First-principles data

hydrogen interstitial (H_i) in a-In-Al-Zn-O with In:Al:Zn = 3:1:2, mean over O[2Al+1Zn] environments | DFT-r2SCAN (remark: a learned potential made the glass; not checked against measurements) | ΔE relative to the O-site average, q = +1 0.54 eV